First-principles data

crystal  space group  case  theory  result
cubic LiZrIrSn  F-43m  -  BLYP  C<sub>44</sub> 80.18 GPa; Poisson's ratio (Hill) 0.297; polycrystalline longitudinal elastic wave velocity v<sub>l</sub> 4.660 km/s; polycrystalline transverse sound velocity 2.502 km/s; θ<sub>D</sub> from the mean sound velocity 318.2 K
trigonal In<sub>2</sub>AlN<sub>2</sub>Sb  P3m1  -  r²SCAN  ΔH<sub>f</sub> -0.20 eV per atom
cubic TiCoCuAl  F-43m  -  PET-OMat-S (machine-learned potential)  average volume per atom 13.0 Å³/atom
trigonal RbLiGeF<sub>6</sub>  P312  biaxially strained by +2% in the (11-20) plane  PBEsol+D3  strain energy E<sub>s</sub> 1.634 meV/atom; mean in-plane stress (negative in compression) 0.851 GPa